Q: What does PBE+D3(BJ) give for PdAs2 (palladium diarsenide) [No. 139] (+2.4% equibiaxial strain in (001), other strain components zero)?
A: The mean nearest-neighbour distance is 2.721 Å, the shortest Pd–X distance (X in the first shell) is 2.721 Å and the longest Pd–X distance (X = first-shell neighbor) is 3.060 Å.

Q: What does DFT-PBEsol give for AuNiPdSn [No. 156] (+2.4% equibiaxial strain in (11-20), other strain components zero)?
A: The mean nearest-neighbour distance is 2.541 Å, the shortest Ni–X distance (X in the first shell) is 2.516 Å and the longest Ni–X distance (X = first-shell neighbor) is 2.667 Å.

Task: estimate the DFT-PBE result for Pb4SSeTe2 [No. 10] (sheared by +5.4% between the [100] and [010] axes).
Answer: mean nearest-neighbour distance 3.070 Å, shortest Te–X distance (X in the first shell) 3.202 Å and longest Te–X distance (X = first-shell neighbor) 3.304 Å

Task: estimate the DFT-r2SCAN result for BaNaP6 [Cm] (+1.12% shear strain between [001] and [010]).
Answer: mean nearest-neighbour distance 2.405 Å, shortest Ba–X distance (X in the first shell) 3.169 Å and longest Ba–X distance (X = first-shell neighbor) 4.166 Å

Task: estimate the DFT-PBEsol result for Al2GeO5 [Pnma] (on the lattice of Al2SiO5).
Answer: mean nearest-neighbour distance 1.739 Å and ⟨d⟩ from the Ge site to its 4 NNs 1.736 Å

Task: estimate the rVV10 result for AlPAs2 [No. 164] (with the lattice vectors of AlBAs2).
Answer: mean nearest-neighbour distance 2.358 Å and ⟨d⟩ from the P site to its 4 NNs 2.377 Å

Q: What does DFT-PBEsol give for a 2D sheet of VTe2 (vanadium ditelluride)?
A: The mean nearest-neighbour distance is 2.666 Å, the thickness d from the bottommost to the topmost atom is 3.485 Å, the cell length a is 3.495 Å and the ⟨d⟩ from the Te site to its 3 NNs is 2.666 Å.

Q: What does DFT-r2SCAN give for Ti4Nb2C3N3 [No. 6] (+1.6% equibiaxial strain in (001), other strain components zero)?
A: The mean nearest-neighbour distance is 2.168 Å, the shortest C–X distance (X in the first shell) is 2.138 Å and the longest C–X distance (X = first-shell neighbor) is 2.212 Å.

Q: What does PBE+D3(BJ) give for 1T-hafnium disulphide (-1.5% equibiaxial strain in (0001), other strain components zero)?
A: The mean nearest-neighbour distance is 2.524 Å, the shortest S–X distance (X in the first shell) is 2.524 Å and the longest S–X distance (X = first-shell neighbor) is 2.524 Å.

Q: What does DFT-r2SCAN give for LaCu2Sn2 [P4/nmm] (+4.5% uniaxial strain along [001], other dimensions held)?
A: The mean nearest-neighbour distance is 2.806 Å, the shortest La–X distance (X in the first shell) is 3.414 Å and the longest La–X distance (X = first-shell neighbor) is 3.676 Å.

Q: What does DFT-PBE give for a 2D sheet of Bi2SeTe2?
A: The mean nearest-neighbour distance is 3.041 Å, the thickness d from the bottommost to the topmost atom is 7.424 Å, the cell length a is 4.345 Å and the ⟨d⟩ from the Bi site to its 6 NNs is 3.128 Å.

Task: estimate the DFT-PBE result for ScInN2 [No. 12] (+1.6% strain along [001], no Poisson relaxation).
Answer: mean nearest-neighbour distance 2.291 Å, shortest Sc–X distance (X in the first shell) 2.252 Å and longest Sc–X distance (X = first-shell neighbor) 2.348 Å

Task: estimate the DFT-PBEsol result for Ni2NCl [C2] (on the lattice of Cu2NCl).
Answer: mean nearest-neighbour distance 2.000 Å and ⟨d⟩ from the Ni site to its 2 NNs 1.830 Å

Task: estimate the DFT-PBEsol result for Mn2Fe2PdNi3 [No. 99] (+1.5% strain along [001], no Poisson relaxation).
Answer: mean nearest-neighbour distance 2.513 Å, shortest Fe–X distance (X in the first shell) 2.482 Å and longest Fe–X distance (X = first-shell neighbor) 2.657 Å

Q: What does DFT-PBEsol give for delafossite CuRhO2 [No. 166] (sheared by +0.75% between the [0001] and [1-100] axes)?
A: The mean nearest-neighbour distance is 1.879 Å, the shortest O–X distance (X in the first shell) is 1.827 Å and the longest O–X distance (X = first-shell neighbor) is 2.035 Å.

Task: estimate the DFT-PBE result for Co4HfTaSi4 [No. 65] (with the lattice vectors of Co4HfZrSi4).
Answer: mean nearest-neighbour distance 2.372 Å and ⟨d⟩ from the Ta site to its 16 NNs 2.965 Å

Task: estimate the DFT-PBE result for NbV2In [No. 40] (+1.5% equibiaxial strain in (001), other strain components zero).
Answer: mean nearest-neighbour distance 2.651 Å, shortest Nb–X distance (X in the first shell) 2.615 Å and longest Nb–X distance (X = first-shell neighbor) 3.135 Å

Task: estimate the PBE+D3(BJ) result for As4P3Cl3 [No. 7] (+2.25% equibiaxial strain in (001), other strain components zero).
Answer: mean nearest-neighbour distance 2.307 Å, shortest Cl–X distance (X in the first shell) 2.248 Å and longest Cl–X distance (X = first-shell neighbor) 2.320 Å

Task: estimate the DFT-PBE result for Ti4B3C [No. 6] (+2.4% equibiaxial strain in (001), other strain components zero).
Answer: mean nearest-neighbour distance 2.070 Å, shortest B–X distance (X in the first shell) 1.787 Å and longest B–X distance (X = first-shell neighbor) 1.806 Å

Q: What does DFT-PBE give for a sheet of GeSnO2?
A: The mean nearest-neighbour distance is 2.043 Å, the thickness d from the bottommost to the topmost atom is 2.408 Å, the cell length a is 4.177 Å, the cell length b is 6.610 Å and the ⟨d⟩ from the Ge site to its 4 NNs is 2.105 Å.

Task: estimate the DFT-PBEsol result for HfZr4N5 [No. 87] (-1.5% strain along [001], no Poisson relaxation).
Answer: mean nearest-neighbour distance 2.235 Å, shortest N–X distance (X in the first shell) 2.235 Å and longest N–X distance (X = first-shell neighbor) 2.298 Å

Task: estimate the DFT-PBEsol result for a 2D sheet of HfSeTe (with the lattice vectors of VSeTe).
Answer: mean nearest-neighbour distance 2.691 Å, thickness d from the bottommost to the topmost atom 3.813 Å and ⟨d⟩ from the Hf site to its 6 NNs 2.743 Å

Task: estimate the DFT-r2SCAN result for a 2D sheet of ScSbTe2Se.
Answer: mean nearest-neighbour distance 2.857 Å, thickness d from the bottommost to the topmost atom 6.876 Å, cell length a 4.151 Å and ⟨d⟩ from the Sc site to its 6 NNs 2.864 Å

Q: What does DFT-PBE give for CoNi3Si4 [Pm] (+4.5% biaxial strain in the (010) plane, other dimensions held)?
A: The mean nearest-neighbour distance is 2.341 Å, the shortest Ni–X distance (X in the first shell) is 2.337 Å and the longest Ni–X distance (X = first-shell neighbor) is 2.837 Å.

Task: estimate the PBE+D3(BJ) result for InSb3S6 [No. 160] (sheared by +4.5% between the [11-20] and [1-100] axes).
Answer: mean nearest-neighbour distance 2.635 Å, shortest Sb–X distance (X in the first shell) 2.598 Å and longest Sb–X distance (X = first-shell neighbor) 2.892 Å

Task: estimate the rev-vdW-DF2 result for W2V2SeTe7 [P3m1] (on the lattice of W2Mo2SeTe7).
Answer: mean nearest-neighbour distance 2.686 Å and ⟨d⟩ from the V site to its 6 NNs 2.689 Å

Task: estimate the DFT-PBE result for TiVP2 [No. 44] (+2.4% equibiaxial strain in (010), other strain components zero).
Answer: mean nearest-neighbour distance 2.468 Å, shortest P–X distance (X in the first shell) 2.426 Å and longest P–X distance (X = first-shell neighbor) 2.535 Å

Q: What does DFT-PBEsol give for a 2D sheet of CrOCl (chromium(III) oxychloride)?
A: The mean nearest-neighbour distance is 2.079 Å, the thickness d from the bottommost to the topmost atom is 5.041 Å, the cell length a is 3.160 Å, the cell length b is 3.834 Å and the ⟨d⟩ from the Cr site to its 4 NNs is 1.990 Å.

Task: estimate the DFT-PBE result for Zr2TiVC4 [No. 47] (+3% strain along [100], no Poisson relaxation).
Answer: mean nearest-neighbour distance 2.240 Å, shortest C–X distance (X in the first shell) 2.239 Å and longest C–X distance (X = first-shell neighbor) 2.323 Å

Task: estimate the DFT-PBE result for a 2D sheet of MnGaAlTe4.
Answer: mean nearest-neighbour distance 2.677 Å, thickness d from the bottommost to the topmost atom 10.71 Å, cell length a 4.204 Å and d_avg (Te site to first-shell neighbours) 2.719 Å

Task: estimate the DFT-PBEsol result for Ge2N2O [No. 36] (remark: doubtful).
Answer: mean nearest-neighbour distance 1.790 Å and shortest Ge–X distance (X in the first shell) 1.766 Å

Task: estimate the DFT-r2SCAN result for BaFe2TiO6 [No. 146] (+2% strain along [0001], no Poisson relaxation).
Answer: mean nearest-neighbour distance 2.018 Å, shortest O–X distance (X in the first shell) 1.924 Å and longest O–X distance (X = first-shell neighbor) 2.213 Å